CuGa3As2Se2 (P-4m2), pressure: 1.5 GPa
functional: LDA
remark: without LO-TO splitting
highest Γ-point phonon frequency: 286 cm-1

AuAsS2 (Pm), constrained to the AuPS2 lattice
functional: rev-vdW-DF2
remark: without LO-TO splitting
highest Γ-point phonon frequency: 410 cm-1

LiHf4InC2 (P-6m2)
functional: SevenNet-0 (machine-learned potential)
remark: without LO-TO splitting
highest Γ-point phonon frequency: 510 cm-1

SnCdTe2 (P3m1), +1.5% biaxial strain in the (0001) plane
functional: rVV10
remark: without LO-TO splitting
highest Γ-point phonon frequency: 159 cm-1